Task: estimate the PET-OMat-S (machine-learned potential) result for L12 NbCo3.
Answer: highest zone-center phonon frequency of the computed cell 259.4 cm-1

Q: What does PBEsol give for Ag2SnS2Se (space group Cmc2_1)?
A: The minimum optical phonon frequency ω_min at the Γ point (imaginary modes negative) is 25.37 cm-1, the direction-averaged lattice contribution to the thermal conductivity at 300 K is 0.538 W/m·K and the isotopically pure lattice thermal conductivity κ_pure at 300 K, averaged over x, y and z is 0.539 W/m·K.